Calculated properties

compound, space group, system, theory, remark, result
B4 ZnO, -, Zn-site Ta (Ta(Zn)), hybrid DFT (HSE06), this charge state isn't settled, "dNN(Ta–O) at q = +3 1.86 Å; Δr(Ta) from the lattice site, q = +3 0.04 Å"
macedonite (PbTiO3), -, interstitial Ta (Ta(i)), DFT (r2SCAN), the guest may have taken a host atom's site; this charge state isn't settled, dNN(Ta–O) at q = +5 1.84 Å; dNN(Ta–O) at q = +4 1.84 Å; dNN(Ta–O) at q = +2 1.84 Å
tetragonal ZrO2, "P42/nmc, no. 137", interstitial Ta (Ta(i)), hybrid DFT (HSE06), this charge state isn't settled, dNN(Ta–O) at q = +5 1.93 Å; dNN(Ta–O) at q = +3 2.14 Å; dNN(Ta–O) at q = +1 2.15 Å
cubic SrTiO3, Pm-3m, Ta on Ti's site, hybrid DFT (HSE06), -, "dNN(Ta–O) at q = +1 1.96 Å; Δr(Ta) from the lattice site, q = +1 0.00 Å"
rhombohedral Pb2ZrTiO6, "R3m, no. 160", Ti-site Ta (Ta(Ti)), DD-RSH-CAM, this charge state isn't settled, "dNN(Ta–O) at q = +1 1.92 Å; Δr(Ta) from the lattice site, q = +1 0.05 Å; dNN(Ta–O) at q = 0 1.92 Å; Δr(Ta) from the lattice site, q = 0 0.06 Å"
α-quartz GeO2, P3121, Ta on Ge's site, DD-RSH-CAM, -, "dNN(Ta–O) at q = +1 1.82 Å; Δr(Ta) from the lattice site, q = +1 0.06 Å; dNN(Ta–O) at q = -1 1.85 Å; Δr(Ta) from the lattice site, q = -1 0.44 Å"
wurtzite BeO, -, Be-site Ta (Ta(Be)), hybrid DFT (HSE06), -, "dNN(Ta–O) at q = -4 2.00 Å; Δr(Ta) from the lattice site, q = -4 0.47 Å"
rutile SnO2, -, interstitial Ta (Ta(i)), hybrid DFT (HSE06), -, dNN(Ta–O) at q = +5 1.88 Å; dNN(Ta–O) at q = +3 1.88 Å